When a surface Ir atom (bonded to 9 Ir, and to Al of the adsorbate; 1.3 Å below the adsorbate-free surface's top heavy atom) beside reacted AlEt3 (split into C4H10Al (on Ir and O) and C2H5 (on O)) on Ir(111)-(2×2)-O (θ = 1/4, fcc sites) (surface coverage 0.98 nm⁻²) is calculated with PBEsol ΔSCF on r2SCAN+rVV10 geometries (remark: its lab check passed, but had no case like this; other products may be lower), the Ir 4f7/2 binding energy (referenced to the Fermi level, calibrated to one measured line) is 60.42 eV and the ΔEB(Ir 4f7/2) relative to the substrate line is -0.39 eV.